Simulation summary

When C on O's site near the interface of amorphous SiO2 on amorphous InGaZnO4 (2.5 Å into the amorphous InGaZnO4 from interface 2) is calculated with HISS (remark: one site in one model; shallow levels aren't counted; includes a wider rearrangement of the stack; its depth differs with its charge), the stable charge state at the VBM of amorphous InGaZnO4 is 6 e and the defect charge state with the Fermi level at the conduction band edge of amorphous InGaZnO4 is -2 e.